Computed values

O_i defect in amorphous In-Ga-Zn oxide, cation ratio In:Ga:Zn = 1:1:2, charge 0, as a peroxide ion, with O bonded to Ga at 1.89 Å, Ga at 1.97 Å, and O bonded to Zn at 2.10 Å, In at 2.14 Å by r2SCAN meta-GGA (remark: a learned potential made the glass) -> O–O bond length 1.483 Å, largest harmonic vibrational wavenumber with only the defect atoms free to move 849 cm⁻¹, mean Bader atomic charge QB of the specified O atoms -0.72 e
O_i in a melt-quenched a-InGaZnO4 model, dT/dt = -270 K/ps during the quench, charge 0, as a peroxide ion, with O bonded to Ga at 1.90 Å, Ga at 2.04 Å, and O bonded to In at 2.31 Å, Zn at 2.31 Å, In at 2.63 Å by r2SCAN meta-GGA (remark: a learned potential made the glass) -> O–O bond length 1.493 Å, largest harmonic vibrational wavenumber with only the defect atoms free to move 847 cm⁻¹, mean Bader atomic charge QB of the specified O atoms -0.72 e
self-trapped holes (peroxide, charge state +2) in amorphous In-Zn-O (In:Zn = 1:2), charge +2, as a peroxide ion, with O bonded to Zn at 2.02 Å, Zn at 2.36 Å, In at 2.37 Å, and O bonded to Zn at 2.02 Å, In at 2.32 Å, Zn at 2.40 Å by r2SCAN meta-GGA (remark: a learned potential made the glass; the holes would rather be in the valence band) -> O–O bond length 1.508 Å, largest harmonic vibrational wavenumber with only the defect atoms free to move 803 cm⁻¹, mean Bader atomic charge QB of the specified O atoms -0.72 e
an interstitial O2 molecule in amorphous In-Ga oxide (In:Ga = 1:1), charge 0, as a triplet O2 molecule, with O bonded to no metal, and O bonded to no metal by r2SCAN meta-GGA (remark: a learned potential made the glass) -> O–O bond length 1.214 Å, largest harmonic vibrational wavenumber with only the defect atoms free to move 1495 cm⁻¹, mean Bader atomic charge QB of the specified O atoms -0.10 e